1. WSi$_2$ (tungsten silicide) (No. 225): rSCAN (remark: doubtful: it includes the strain energy of another functional's geometry) relative energy E$_{rel}$ vs. the MoSi$_2$-type polymorph 881.9 meV atom⁻¹